{"compound": "Ni", "space_group": "Fm-3m", "system": "started as Fmmm", "method": "DFT-r2SCAN", "shear sound speed (polycrystalline) [km s⁻¹]": 3.396, "Debye temperature from elastic constants [K]": 515.4, "lab value": "transverse speed of sound = 3 km/s (approximate), Debye temperature = 450 K (calorimetric, low-temperature limit)"}
{"compound": "monoclinic Sc5AlN6", "space_group": "Cm, No. 8", "method": "DFT-PBEsol", "shear sound speed (polycrystalline) [km s⁻¹]": 4.427, "Debye temperature from elastic constants [K]": 633.2}
{"compound": "tetragonal Ga2AlSb3", "space_group": "I-4m2, No. 119", "method": "DFT-r2SCAN", "shear sound speed (polycrystalline) [km s⁻¹]": 2.587, "Debye temperature from elastic constants [K]": 277.9}
{"compound": "Al2SbAs", "space_group": "P-4m2", "method": "DFT-PBE", "shear sound speed (polycrystalline) [km s⁻¹]": 2.934, "Debye temperature from elastic constants [K]": 324.6}
{"compound": "orthorhombic Ba2ZrGeO6", "space_group": "Amm2, No. 38", "system": "same cell size and shape as Pb2ZrGeO6", "method": "r²SCAN+rVV10", "shear sound speed (polycrystalline) [km s⁻¹]": 3.554, "Debye temperature from elastic constants [K]": 493.4}
{"compound": "monoclinic ordered Si0.5Ge0.5", "space_group": "Cm, No. 8", "method": "DFT-r2SCAN", "shear sound speed (polycrystalline) [km s⁻¹]": 4.021, "Debye temperature from elastic constants [K]": 476.3}
{"compound": "rhombohedral AlBAsSb", "space_group": "R3m, No. 160", "method": "DFT-PBE", "shear sound speed (polycrystalline) [km s⁻¹]": 3.396, "Debye temperature from elastic constants [K]": 404.2}
{"compound": "KMnAs", "space_group": "P4/nmm", "method": "DFT-PBEsol", "shear sound speed (polycrystalline) [km s⁻¹]": 2.160, "Debye temperature from elastic constants [K]": 247.9}
{"compound": "tetragonal CsKAgInCl6", "space_group": "P4/nmm, No. 129", "method": "PET-OMat-S (machine-learned potential)", "shear sound speed (polycrystalline) [km s⁻¹]": 1.456, "Debye temperature from elastic constants [K]": 155.6}
{"compound": "TaAl", "space_group": "Cmmm", "method": "DFT-PBEsol", "shear sound speed (polycrystalline) [km s⁻¹]": 2.617, "Debye temperature from elastic constants [K]": 343.2}
{"compound": "ZnTe2O5", "space_group": "Pbcn", "method": "DFT-PBEsol", "shear sound speed (polycrystalline) [km s⁻¹]": 2.333, "Debye temperature from elastic constants [K]": 318.4}
{"compound": "orthorhombic WNb", "space_group": "Cmmm, No. 65", "method": "DFT-r2SCAN", "shear sound speed (polycrystalline) [km s⁻¹]": 2.256, "Debye temperature from elastic constants [K]": 295.9}